First-principles data

## Mg₂Hg₄S₂TeSe₃ (space group P1)
optPBE-vdW results
remark: doubtful: it includes the strain energy of another functional's geometry
mixing energy relative to MgHg₂STe₂ and MgHg₂SSe₂ in the Cm structure: -2.688 meV per atom